C (Fd-3m), N on C's site next to O on C's site, charge 0, Cs symmetry, atom: the defect's O, with 2 C as neighbours by DFT (r2SCAN) -> C-O-C angle 126 °